First-principles data

formula & space group & system & method & remark & result \\
\hline
otherwise H-covered Ge(001)-2×1, with its top layer of Si & - & band of the Si-H stretch of SiH bonded to Cl and two Ge (one mode per cell) at the reacting site before the step Cl* + H* → HCl(g) (with both atoms from the first of two neighbouring top atoms that aren't dimerised (SiH-Cl and SiH-H); each site atom also has an outer H), slab model with a cell area of 2.6 nm² & DFT (PBEsol) & not checked against measurements & infrared intensity per cell for polarization perpendicular to the surface 0.2 km/mol \\
GaF3 (amorphous) & - & reaction Ga* + 3 F* + SiCl4(g) → Ga vacancy + GaF2Cl(g) + SiFCl3(g) at a top Ga atom (originally bonded to 5 F), in-plane supercell area: 1.39 nm2 & HSE06-D3(BJ)//r2SCAN+rVV10 & r2SCAN+rVV10 missed its lab check on which materials etch; one site of one small amorphous model & energy of the overall reaction per atom removed 1.87 eV \\
a-In–Ga–Zn–O with cation ratio In:Ga:Zn = 10:1:1 & - & O atom (bonded to 4 In; 3.11 Å from the defect) at an O vacancy (charge 0; the missing O was bonded to 3 In; nearest metals In at 1.3 Å, In at 1.9 Å, In at 2.5 Å, In at 3.6 Å and In at 3.6 Å) & r2SCAN meta-GGA & not checked against measurements; a learned potential made the glass; includes a lasting rearrangement of the glass; with the core hole its sign may differ & initial-state contribution to the O 1s binding energy shift from the average over O atoms in the defect-free film 0.22 eV; initial-state O 1s core-level shift (CLS) from the same atom's binding energy in the pristine structure 0.02 eV \\
low-density amorphous InGaZnO4 (5.24 g/cm³) & - & O atom (of a hydroxyl; neighbours In at 2.14 Å (which has 6 O), In at 2.17 Å (5 O); H at 0.967 Å; 0.97 Å from the defect) at interstitial H (charge +1; as a hydroxyl; nearest metals In at 2.6 Å, In at 2.7 Å, Ga at 3.0 Å, Ga at 3.1 Å and Zn at 3.1 Å) & r2SCAN meta-GGA & not checked against measurements; a learned potential made the glass; without the cell's charged background, about 0.2 eV higher per unit of positive charge; with the core hole its sign may differ & initial-state contribution to the O 1s binding energy shift from the average over O atoms in the defect-free film 0.40 eV; initial-state O 1s core-level shift (CLS) from the same atom's binding energy in the pristine structure 1.14 eV \\
aqueous complex formation ([Pb(H2O)6]^2+ + C2H3O2^- = [Pb(C2H3O2)(H2O)3]^+ + 3 H2O) & - & ligand, in any protonation state: acetate & ωB97M-V/C-PCM//B3LYP-D4 with no outer waters & the same calculation in ωB97M-V/SMD missed its lab check & log10 of the complex formation constant at 25 °C 14.5 \\
lone Cu ad-atom on Rh(110) & - & - & transition-state theory on RPBE with PBEsol's prefactor & the same calculation in r2SCAN+rVV10 missed its lab check on barriers; the prefactor is assumed, and may be tenfold off & rate constant kex(25 °C) per path for exchange with a surface atom 0.0010 s⁻¹; rate constant kex(100 °C) per path for exchange with a surface atom 1.3 s⁻¹; rate constant kex(250 °C) per path for exchange with a surface atom 4300 s⁻¹; rate constant kex(400 °C) per path for exchange with a surface atom 390000 s⁻¹ \\
4H-SiC & P63mc & S on Si's site, 4H polytype, charge 0, on the Si site with 4 C at 1.88 to 1.89 Å, atom: C with 3 Si at 1.77 to 1.78 Å, 2.5 Å from the defect & PBEsol ΔSCF on r2SCAN geometries & such values missed their lab check & C 1s binding energy shift with respect to the corresponding site in the pristine bulk -1.84 eV; ΔEB(C 1s) relative to the perfect-crystal C site average -1.87 eV \\
ring opening of adsorbed cyclo[C(CH2CH3)(O)CHCHCHCH] to CH3CH2C(O)CHCHCHCH* on Co(0001) & - & - & harmonic transition-state theory on rev-vdW-DF2 & this method missed its lab check on barriers & log10(kf/s⁻¹) at 200 °C 8.9; log10(kf/s⁻¹) at 300 °C 9.6; log10(kf/s⁻¹) at 400 °C 10.1; lg(k_rev/s⁻¹) at 300 °C 6.9 \\
MgO & Fm-3m & Pb on Mg's site & DD-RSH-CAM & spin-orbit coupling matters here, and is left out; a charge may not be stable; the host's gap may be too wide & ε(+1/+2) − Ev 4.45 eV; Ec − ε(+1/+2) 4.07 eV; ε(0/+1) − Ev 4.53 eV; Ec − ε(0/+1) 3.99 eV \\
m-HfO2 (100) slab in vacuum (P21/c, 6 cation layers) & - & 2 Cl in place of one O, substitution density 1 per 27 Å² on each surface & r2SCAN+rVV10 & not checked against measurements & effective coordination number (ECoN) of cation layer 1, counted from the surface (average of the two surfaces) 5.5; effective coordination number (ECoN) of cation layer 2, counted from the surface (average of the two surfaces) 6.5; effective coordination number (ECoN) of cation layer 3, counted from the surface (average of the two surfaces) 6.8 \\
gaseous RuCl2Br2 & - & name: dibromodichlororuthenium & ωB97M-V//ωB97X-D3(BJ) & - & Ru(4d) character of the attached electron's orbital at the anion's equilibrium geometry 84 %; Ru(5s) character of the attached electron's orbital at the anion's equilibrium geometry 9 %; RMS orbital radius of the additional electron in the relaxed negative ion 1.2 Å \\
a-InZnO (In:Zn = 1:5) & - & Zn atom (bonded to 5 O; 3.49 Å from the defect) at an O vacancy (charge 0; the missing O was bonded to 3 In and 2 Zn; nearest metals In at 1.5 Å, Zn at 2.2 Å, Zn at 2.3 Å, In at 2.6 Å and In at 2.6 Å) & LAK on r2SCAN geometries & such values missed their lab check; a learned potential made the glass & C_Q (e²qQ/h) of ⁶⁷Zn 13.1 MHz \\
alpha-quartz silica & No. 154 & Au-on-Si substitution, charge -2, spin 1/2, about C1 symmetry, nucleus: O with 2 Si at 1.59 to 1.64 Å, 4.73 Å from the atom with the most spin & DD-PBE0 on HSE06 geometries & - & a_iso(¹⁷O) -5.88 MHz; ¹⁷O axial hyperfine parameter b with A∥ = a + 2b -0.82 MHz; eQV_zz/h at the ¹⁷O nucleus -5.39 MHz; net spin within the atom's Voronoi cell 0.005 electrons \\
gas-phase reaction SiH2Br2 → SiHBr2 + H & - & - & PBE0-D3(BJ) & - & interatomic distance from silicon to the hydrogen atom of the leaving ligand in the reactant 1.475 Å; total Wiberg-Mayer bond index to the leaving ligand 0.91; relaxed force constant of the cleaved bond, before cleavage 294 N/m; sum of Bader atomic charges over the leaving ligand in the reactant -0.65 e; electronic bond dissociation energy without fragment relaxation 372 kJ mol⁻¹ \\
β-Si3N4(0001) with NH2 and NH coverages of 6.0 and 6.0 nm⁻² & - & band of the antisymmetric Si-N stretch of NH bonded to two Si (mixed with the bend of NH bonded to two Si; one mode per cell) at the reacting site after the step N-H* + MoCl5 → N-MoCl4* + HCl, slab model with a cell area of 1.5 nm² & rev-vdW-DF2 & not checked against measurements; the product may have lower forms; less sure, as it couples to atoms that were held & infrared intensity per cell for polarization perpendicular to the surface 0.3 km/mol \\
ZB gallium arsenide & - & complex formed by a H interstitial defect and a N-on-As substitution, charge +1, C3v symmetry, local vibrational mode: the 3rd highest of 4, 2-fold degenerate & r2SCAN meta-GGA & - & change in harmonic wavenumber upon deuteration at the defect's H site -17.4 cm⁻¹; H/D wavenumber ratio in the harmonic approximation on deuteration of the defect 1.042; harmonic ¹⁴N → ¹⁵N isotope shift for the defect N atom -12.4 cm⁻¹ \\
a-In–Ga–Zn–O with cation ratio In:Ga:Zn = 1:1:4 & - & Ga atom (neighbours O at 1.84, 1.84 and 1.87 Å; H at 1.61 Å; nearest metal Zn at 3.19 Å; 1.61 Å from the defect) at an O vacancy holding two H (charge 0; as two H on metals; the missing O was bonded to 2 Ga and 1 Zn; nearest metals Zn at 1.9 Å, Ga at 1.9 Å, Ga at 2.1 Å, Ga at 3.0 Å and Ga at 3.1 Å) & LAK on r2SCAN geometries & such values missed their lab check; a learned potential made the glass; includes a lasting rearrangement of the glass & ⁷¹Ga quadrupolar coupling constant C_Q -7.6 MHz; electric field gradient asymmetry parameter 0.45 \\
antipolar orthorhombic (Pbca) ZrO2 with Sr on 6.25% of the cation sites and compensating vacancies on 3.12% of the O sites, with the dopants filling adjacent cation planes in turn, normal to the polar phase's c axis & - & fully relaxed Zr30Sr2O62 supercell & r2SCAN+rVV10 & - & volume per cation site 34.23 Å^3 \\
CCHCHCCHC* dissociation into CHCCHCHC* and C* on Ir(111) & - & - & rev-vdW-DF2 & not checked against measurements & reaction energy with each species adsorbed separately 0.17 eV \\
gaseous TaF5(NMe3)⁺ & - & doublet, in loosely held pieces, cation of: pentafluoro(trimethylamine)tantalum & ωB97X-D3(BJ) & - & shortest Ta–F interatomic distance 1.841 Å; r(Ta-N) 4.690 Å \\
zinc-blende aluminum arsenide & - & P-on-Al substitution & r2SCAN meta-GGA & - & nearest-neighbour distance dNN of P (neighbour: As), charge 0 2.45 Å; off-center displacement of P (charge state 0) 0.11 Å; nearest-neighbour distance dNN of P (neighbour: As), charge -1 2.41 Å; off-center displacement of P (charge state -1) 1.13 Å \\
pristine (100) surface of TiN & - & reaction HfCp(NMe2)3 → Hf(C5H5)(NMe2)2* + NMe2* (HfCp(NMe2)3 = (cyclopentadienyl)tris(dimethylamido)hafnium), 1.16 nm² surface unit cell, gas-phase pressure of 10 Pa & transition-state theory on optB88-vdW//r2SCAN+rVV10 & r2SCAN+rVV10 missed its lab check on sticking probabilities; a higher saddle may lie on the way; crowded by its periodic images & Arrhenius activation energy of the reaction from the adsorbed state at 250 °C 0.88 eV; log10[k(250 °C)/s⁻¹] for the adsorbed precursor state reacting 4.2; decadic logarithm of the reverse reaction rate constant, k in s⁻¹, at 250 °C 2.8; log10 of the forward rate per site in s⁻¹ at 250 °C, ignoring the reverse reaction 2.7 \\
bare W(110) surface & - & reaction Mo(CO)6 → Mo(CO)5* + CO* at a full inhibitor layer of N,N-dimethylaniline (bound by PhNMe2 → C8H10N* + ½ H2; 2.0 per nm²), 1.48 nm² periodic slab model & optB88-vdW//r2SCAN+rVV10 & not checked against measurements & TS energy relative to separated reactants -0.09 eV; surface reaction barrier starting from the adsorbed state 0.52 eV; change in transition-state energy on inhibition, inhibited minus uninhibited, most favourable site on each surface 4.42 eV; final-state energy with products adsorbed, relative to reactants at infinite separation -1.99 eV \\
gas-phase reaction SiH3(NiPr2) → SiH4 + iPrN=CMe2 & - & - & CCSD(T)//PBE0-D3(BJ) & not checked against measurements & Δ‡H at 298 K (one step) 296.6 kJ mol⁻¹ \\
a-In–Ga–Zn–O with cation ratio In:Ga:Zn = 2:3:1 & - & In atom (neighbours O at 2.10, 2.12, 2.19, 2.23, 2.26 and 2.38 Å; nearest metal Ga at 2.98 Å; 4.91 Å from the defect) at an O vacancy (charge +1; the missing O was bonded to 2 Ga and 1 Zn; nearest metals Ga at 1.8 Å, Zn at 2.0 Å, In at 2.5 Å, Ga at 3.0 Å and Zn at 3.2 Å) & HSE06 on r2SCAN geometries & not checked against measurements; a learned potential made the glass; it may ionize in a larger cell; this method's Ga and In couplings were 30 to 70% too small in two measured radicals; the isotropic part lacks core polarization; this form is never the stable one in HSE06 & isotropic part of the ¹¹⁵In hyperfine tensor 191 MHz; ¹¹⁵In HFCC (smallest-magnitude principal component) 188 MHz; principal hyperfine parameter Aii of ¹¹⁵In (second largest in magnitude) 188 MHz; principal hyperfine parameter Aii of ¹¹⁵In (largest in magnitude) 196 MHz \\
B3 aluminum antimonide & - & Sn-on-Al substitution & r2SCAN+rVV10 & - & number of unpaired electrons in the +1 charge state 0.0; number of unpaired electrons in the 0 charge state 1 \\
gaseous B(OMe) & - & name: methoxoboron & binary-encounter-Bethe (BEB) theory on Hartree-Fock orbitals with an ωB97M-V threshold & not checked against measurements & ⟨σ_ion v⟩ for Maxwellian electrons at kT_e = 2 eV 2.1e-16 m³/s; ⟨σ_ion v⟩ for Maxwellian electrons at kT_e = 3 eV 1.4e-15 m³/s; ⟨σ_ion v⟩ for Maxwellian electrons at kT_e = 5 eV 8.2e-15 m³/s; ⟨σ_ion v⟩ for Maxwellian electrons at kT_e = 10 eV 4e-14 m³/s \\
AlMe3 adsorbed on hydroxylated bixbyite Y2O3(111), with 3.1 bridging OH per nm² & - & associative (non-dissociative) adsorption at 0.52 nm⁻² & rev-vdW-DF2//r2SCAN+rVV10 & not checked against measurements; counts from the monomer, though the vapour can be largely dimers & binding energy to the surface (negative if bound) -2.38 eV \\
gaseous Al(NH3) & - & name: amminealuminium & PBE0-D3(BJ)//ωB97X-D3(BJ) & not checked against measurements & vertical electron detachment energy of the weakly bound anionic fragment complex 0.66 eV \\
reaction Cu(acac)2* → Cu(CH3C(O)CHC(CH2)O)(acac)* + H* on Al-terminated θ-CuAl2(001) precovered with 1.6 acac per nm² & - & 1.83 nm² cell, acac: acetylacetonate & harmonic transition-state theory on optB88-vdW//rev-vdW-DF2 & the same calculation in rev-vdW-DF2 missed its lab check on clean surfaces' barriers; the surface itself rearranges; the layer rearranges into a higher form than its reference, and a lower one may exist; may be too fast, as any rise to the separated fragments isn't counted & log10 of the unblocked reaction probability per gas-surface encounter at 300 °C (no blocking by the layer) 0.0 \\
the aqueous cleavage of the Si-O bond of Si(NHSiH3)(OSiH3)(OH)-OSiH3 (a cluster model of silicon oxynitride) by H3PO4 & - & 3 further explicit waters, etchant at 1 mol/L, associative path & PBE0-D3(BJ)/SMD//B3LYP-D4 & this method missed its lab check & Δ‡G at 25 °C (greatest increase from the reactants or any preceding local minimum) 64.4 kJ mol⁻¹; base-10 logarithm of the per-bond Eyring rate in s⁻¹ at 25 °C and an etchant concentration of 1 mol L⁻¹ 1.5 \\
SiHCl3 adsorbed on Si-terminated tetragonal WSi2(112) & - & - & rev-vdW-DF2 & this method missed its lab check on binding energies & harmonic-oscillator adsorption free energy at 10 Pa, 200 °C 0.79 eV; harmonic-oscillator adsorption free energy at 10 Pa, 300 °C 1.02 eV; harmonic-oscillator adsorption free energy at 10 Pa, 400 °C 1.25 eV \\